First-principles data

Compound  Symmetry  Method  Computed energy band gap [eV]
ordered Ga0.4Al0.6P  Cm, #8  r²SCAN0  3.09